Computed values

the gas-phase dissociative ionization e⁻ + SnH2I2 → SnHI2⁺ + H + 2 e⁻ by PBE0-D3(BJ)//ωB97X-D3(BJ) (remark: not checked against measurements) => thermodynamic energy threshold E_thr at 0 K 10.36 eV
gas-phase dissociative ionization e⁻ + iPrCp → C8H10 (SMILES CC(C)C1=CC=C[C]1) + H⁺ + 2 e⁻, parent molecule: isopropylcyclopentadienyl radical by PBE0-D3(BJ)//ωB97X-D3(BJ) (remark: not checked against measurements) => thermodynamic energy threshold E_thr at 0 K 18.37 eV
the gas-phase dissociative electron attachment e⁻ + SbHCl2 → SbCl2 + H⁻ by r2SCAN-D4//ωB97X-D3(BJ) (remark: not checked against measurements) => thermodynamic energy threshold E_thr at 0 K 1.83 eV
gas-phase ion-pair formation e⁻ + PhCOOH → Ph⁺ + HOCO⁻ + e⁻, parent molecule: benzoic acid by CCSD(T)//ωB97X-D3(BJ) (remark: not checked against measurements) => thermodynamic energy threshold E_thr at 0 K 11.37 eV
gas-phase dissociative ionization e⁻ + TaF4(OtBu) → TaF4 + OtBu⁺ (rearranged) + 2 e⁻ by PBE0-D3(BJ)//ωB97X-D3(BJ) (remark: not checked against measurements) => thermodynamic energy threshold E_thr at 0 K 10.58 eV
gas-phase dissociative ionization e⁻ + Mo(MeCp)(CO) → Mo(MeCp) + CO⁺ + 2 e⁻ by ωB97M-V//ωB97X-D3(BJ) (remark: not checked against measurements; a ground state's spin is unsure) => thermodynamic energy threshold E_thr at 0 K 16.35 eV
reaction IF6(g) + e⁻ → IF5⁻(g) + F(g) by PBE0-D3(BJ)//ωB97X-D3(BJ) (remark: not checked against measurements) => thermodynamic energy threshold E_thr at 0 K -1.47 eV
gas-phase dissociative ionization e⁻ + AlMe2(OPh) → AlMe2 + OPh⁺ + 2 e⁻ by ωB97M-V//ωB97X-D3(BJ) (remark: not checked against measurements) => thermodynamic energy threshold E_thr at 0 K 13.00 eV
reaction SbF2Br(g) + e⁻ → SbFBr⁻(g) + F(g) by r2SCAN-D4//ωB97X-D3(BJ) (remark: not checked against measurements; a ground state's spin is unsure) => thermodynamic energy threshold E_thr at 0 K 3.19 eV
gas-phase DI channel e⁻ + RuOCl3 → 2e⁻ + RuOCl2⁺ + Cl by r2SCAN-D4//ωB97X-D3(BJ) (remark: not checked against measurements) => thermodynamic energy threshold E_thr at 0 K 12.16 eV
gas-phase DI channel e⁻ + SnClI3 → 2e⁻ + SnI3⁺ + Cl by ωB97M-V//ωB97X-D3(BJ) (remark: not checked against measurements) => thermodynamic energy threshold E_thr at 0 K 11.15 eV
the gas-phase dissociative ionization e⁻ + TiHF2 → TiF2 + H⁺ + 2 e⁻ by ωB97M-V//ωB97X-D3(BJ) (remark: not checked against measurements) => thermodynamic energy threshold E_thr at 0 K 16.24 eV
the gas-phase ion-pair formation e⁻ + AlMe(NEtMe) → Al(NEtMe)⁺ + CH3⁻ + e⁻ by r2SCAN-D4//ωB97X-D3(BJ) (remark: not checked against measurements) => thermodynamic energy threshold E_thr at 0 K 9.50 eV
the gas-phase dissociative electron attachment e⁻ + TaMe → Ta⁻ + CH3 by ωB97M-V//ωB97X-D3(BJ) (remark: not checked against measurements; an atom's spin-orbit lowering may be too small) => thermodynamic energy threshold E_thr at 0 K 2.69 eV
gas-phase DEA channel CH3CHFCH3 + e⁻ → CH3CHF + CH3⁻, parent molecule: 2-fluoropropane by CCSD(T)//ωB97X-D3(BJ) (remark: not checked against measurements) => thermodynamic energy threshold E_thr at 0 K 3.84 eV
the gas-phase ion-pair formation e⁻ + CF2ClCF2Cl → CF2ClCFCl⁺ + F⁻ + e⁻, parent molecule: 1,2-dichlorotetrafluoroethane by ωB97M-V//ωB97X-D3(BJ) (remark: not checked against measurements) => thermodynamic energy threshold E_thr at 0 K 10.24 eV
the gas-phase dissociative ionization e⁻ + ReOF → ReO + F⁺ + 2 e⁻ by PBE0-D3(BJ)//ωB97X-D3(BJ) (remark: not checked against measurements; a ground state's spin is unsure; lacks the spin-orbit correction) => thermodynamic energy threshold E_thr at 0 K 23.30 eV
reaction PO(OH)(g) + e⁻ → P(OH)⁻(g) + O(g) by PBE0-D3(BJ)//ωB97X-D3(BJ) (remark: not checked against measurements) => thermodynamic energy threshold E_thr at 0 K 6.31 eV
dissociation of an isolated CrO2Br2 molecule into CrO2Br and Br⁻ upon capture of a free electron by r2SCAN-D4//ωB97X-D3(BJ) (remark: not checked against measurements; the double hybrid and the other functionals disagree) => thermodynamic energy threshold E_thr at 0 K -0.46 eV
gas-phase dissociative electron attachment e⁻ + SiMe3F → SiMe3 + F⁻ by r2SCAN-D4//ωB97X-D3(BJ) (remark: not checked against measurements) => thermodynamic energy threshold E_thr at 0 K 3.43 eV
reaction GaOI(g) + e⁻ → GaI⁻(g) + O(g) by CCSD(T)//ωB97X-D3(BJ) (remark: not checked against measurements) => thermodynamic energy threshold E_thr at 0 K 2.84 eV
appearance of F⁺ from gaseous CH3CF3 under electron impact (co-products: CH3CF2 + 2 e⁻), parent molecule: 1,1,1-trifluoroethane by PBE0-D3(BJ)//ωB97X-D3(BJ) => thermodynamic energy threshold E_thr at 0 K 22.70 eV
formation of the SF4⁺/Br⁻ ion pair in electron collisions with free SF4Br molecules by PBE0-D3(BJ)//ωB97X-D3(BJ) (remark: not checked against measurements; a species has a lower, rearranged form; the neutral has a lower form) => thermodynamic energy threshold E_thr at 0 K 7.77 eV
the gas-phase ion-pair formation e⁻ + GaCl(OMe) → Ga(OMe)⁺ + Cl⁻ + e⁻ by CCSD(T)//ωB97X-D3(BJ) (remark: not checked against measurements) => thermodynamic energy threshold E_thr at 0 K 7.68 eV
gas-phase dissociative ionization e⁻ + Zr(OiPr)4 → Zr(OiPr)3 + OiPr⁺ (rearranged) + 2 e⁻ by B2GP-PLYP-D3(BJ)//ωB97X-D3(BJ) (remark: not checked against measurements) => thermodynamic energy threshold E_thr at 0 K 10.65 eV
the gas-phase dissociative electron attachment e⁻ + SiMeF3 → SiMeF2 + F⁻ by r2SCAN-D4//ωB97X-D3(BJ) (remark: not checked against measurements) => thermodynamic energy threshold E_thr at 0 K 3.61 eV
dissociative ionization of gaseous WF(NH2) by electron impact to give WF + NH2⁺ + 2 e⁻ by PBE0-D3(BJ)//ωB97X-D3(BJ) (remark: not checked against measurements; a ground state's spin is unsure) => thermodynamic energy threshold E_thr at 0 K 15.27 eV
gas-phase electron-impact dissociative ionization e + MnBr(CO) → MnBr⁺ + CO + 2e by PBE0-D3(BJ)//ωB97X-D3(BJ) (remark: not checked against measurements) => thermodynamic energy threshold E_thr at 0 K 8.49 eV
formation of the BF(OH2)⁺/F⁻ ion pair in electron collisions with free BF2(OH2) molecules by PBE0-D3(BJ)//ωB97X-D3(BJ) (remark: not checked against measurements) => thermodynamic energy threshold E_thr at 0 K 9.71 eV
gas-phase dissociative electron attachment e⁻ + MoO(acac) → Mo(acac)⁻ + O, acac: acetylacetonato by PBE0-D3(BJ)//ωB97X-D3(BJ) (remark: not checked against measurements; a ground state's spin is unsure) => thermodynamic energy threshold E_thr at 0 K 6.12 eV
reaction MnO(OH)2(g) + e⁻ → Mn(OH)2⁻(g) + O(g) by PBE0-D3(BJ)//ωB97X-D3(BJ) (remark: not checked against measurements) => thermodynamic energy threshold E_thr at 0 K 2.32 eV
dissociative ionization of gaseous NbO2(OH) by electron impact to give NbO2 + OH⁺ + 2 e⁻ by B2GP-PLYP-D3(BJ)//ωB97X-D3(BJ) (remark: not checked against measurements) => thermodynamic energy threshold E_thr at 0 K 17.80 eV